Computed values

| Crystal | Space group | Theory | Mass per unit volume [g/cm^3] | Energy relative to competing phases [meV per atom] | Cohesive energy of the solid [eV atom⁻¹] |
|---|---|---|---|---|---|
| CaY<sub>2</sub>Te<sub>4</sub> | Fd-3m, no. 227 | r2SCAN+rVV10 | 4.56 | 95 | 4.65 |